First-principles data

r²SCAN+rVV10 gives FrCaPS₄ (P2₁/m, no. 11) a NN P–S separation of 2.03 Å, a NN Ca–S separation of 2.82 Å and a NN Fr–S separation of 3.48 Å.